First-principles data

| Formula | Space group | Case | Functional | Remark | Calculated band gap [eV] | measured |
|---|---|---|---|---|---|---|
| orthorhombic VNbO$_{4}$ | #65 | +2% equibiaxial strain in (010) | vdW-DF-cx | - | 0.00 | - |
| W2MoReS8 | P-6m2 | - | rSCAN | - | 0.00 | - |
| rhombohedral SnSi$_{13}$ | #146 | in the GeSi$_{13}$ lattice | rev-vdW-DF2 | - | 0.53 | - |
| t-zirconia | - | - | RPBE | - | 4.07 | band gap 5.8 eV (tetragonal) |
| SnZnTe2 | I4/mcm | - | SCAN | - | 0.00 | - |
| tetragonal ordered Na$_{0.4}$Li$_{0.6}$F | #139 | +3% equibiaxial strain in (001) | HSE | - | 8.85 | - |
| orthorhombic Mo$_{2}$TiNbN$_{4}$ | #47 | in the Hf$_{2}$TiNbN$_{4}$ lattice | rev-vdW-DF2 | - | 0.00 | - |
| LiNO2 | Imm2, No. 44 | - | PBE0@PBE | - | 4.77 | - |
| hexagonal Laves phase HfAl$_{2}$ | - | (0001) biaxial strain, ε$_{∥}$ = +1.6%, ε$_{⊥}$ = 0 | GGA-PBEsol | - | 0.00 | - |
| orthorhombic ordered Ni$_{2}$Ge$_{0.5}$Si$_{0.5}$ | #31 | +2% [010] uniaxial strain | GGA-PBE | - | 0.00 | - |
| BaPd2Bi2 | P4/mmm | - | rev-vdW-DF2 | - | 0.00 | - |
| LiAgSe | P4/nmm | +1% biaxial strain in the (001) plane | GGA-PBEsol | doubtful: the gap is so narrow that the bands may be crossed or inverted | 0.04 | - |